- CdSn7O8 (#99), Au_Sn defect (site 1 of 7), 1 of 14 replaced: HSE06+D3(BJ) (remark: doubtful: the cells may differ in a second way, such as a distortion that only some of them made, so their differences needn't come from the stated change) density of states within about 0.4 eV of the Fermi level 0.062 states/eV per atom
- Sr2AgGe2 (#12): MACE-MPA-0 (machine-learned potential) shear modulus (Hill average) 20.47 GPa, Young's modulus (Hill average) 49.76 GPa, Poisson's ratio (Hill average) 0.216, longitudinal speed of sound in a polycrystal 3.289 km/s, transverse speed of sound in a polycrystal 1.980 km/s, elastic Debye temperature 216.7 K
- ordered W0.75Mo0.25SeTe (#187), Ta_Mo defect, 1 of 4 replaced: rev-vdW-DF2 computed widest gap near the Fermi level 0.326 eV, computed gap between filled and empty levels 0.000 eV
- Hf2Se3 (P21/m), (110) surface, 12.7 Å film: LDA (remark: doubtful: the cell's symmetry or starting geometry may have kept it from a lower structure) work function 3.68 eV
- chalcopyrite ZnGeP2 (#122), Nb_Zn defect, 1 of 8 replaced: r2SCAN lattice constant a 5.476 Å, lattice constant c 10.75 Å, mean distance from the doped site to its 4 nearest neighbours 2.404 Å, change in volume per atom 1.385 %
- MnFe3B4 (#25), Cu_Fe defect (site 3 of 3), 1 of 12 replaced: PBEsol+DMFT largest lasting moment of a d shell in the paramagnet 0.889 μB, largest instantaneous moment of a d shell 2.065 μB
- Co2Al3 (#139), Cu_Co defect, 1 of 10 replaced: HISS density of states within about 0.4 eV of the Fermi level 0.154 states/eV per atom, spin polarisation near the Fermi level 26.54 %, net spin moment of the cell 7.449 μB, largest spin moment on one atom 1.355 μB
- La2NiAu3Ge4 (#115), neutral V_Ge defect (site 2 of 3), supercell of 30 atoms: PBEsol density of states within about 0.4 eV of the Fermi level 0.516 states/eV per atom
- Mg3Sn5O8 (#6), neutral V_Sn defect (site 5 of 5), supercell of 32 atoms: HSE12 (remark: doubtful) computed widest gap near the Fermi level 0.784 eV
- (100)-oriented Rb2K2OBr2 surface (#139), 10.3 Å slab: HISS electron affinity 1.24 eV
- Ti3AuC (#63), neutral Ti_Au defect, supercell of 30 atoms: PBEsol density of states within about 0.4 eV of the Fermi level 0.828 states/eV per atom
- Co2Ag2Cu3 (C2/m), (100) surface, 8.5 Å film: PBEsol surface energy 2.22 J/m²
- At (#64), 2D form, 1L nanosheet: r2SCAN+D3(BJ) cleavage energy 0.21 J/m²
- Sb4Te3 (#12), P_Te defect (site 2 of 3), 1 of 18 replaced: rVV10 computed gap between filled and empty levels 0.000 eV
- K2CaSnO4 (#10), neutral V_K defect (site 2 of 2), 32-atom supercell, elemental reference states: LDA (remark: doubtful: it includes the strain energy of another functional's geometry) formation energy 4.19 eV
- CaCo4Sn6 (I-42m): r2SCAN formation energy -0.12 eV per atom
- (0001)-oriented Zn4Al surface (#166), 10.9 Å slab: HSEsol density of states within about 0.2 eV of the Fermi level 0.238 states/eV per atom
- CaSc2In9 (#123), neutral Sc_i defect, 24-atom supercell, elemental reference states: PET-OMat-S (machine-learned potential) formation energy 1.70 eV
- CuTeSe (P213), (110) surface, 8.9 Å film: rev-vdW-DF2 density of states within about 0.2 eV of the Fermi level 0.520 states/eV per atom
- CdGa2SnO6 (C2/c), (001) surface, 8.3 Å film: HSE06 ionization energy 7.17 eV
- YAgSnPbS4 (#10): PBEsol volume 22.6 Å³ per atom
- Hf4ZrS10 (C2/m), sheet, 2 layers: HSE06+D3 cleavage energy 0.25 J/m²
- (110)-oriented ordered Ta0.25Nb0.75Ru surface (#123), 4.3 Å slab: HSE06 density of states within about 0.2 eV of the Fermi level 0.706 states/eV per atom
- NiTeS (P3m1), sheet, 1 layer: r2SCAN density of states within about 0.2 eV of the Fermi level 0.504 states/eV per atom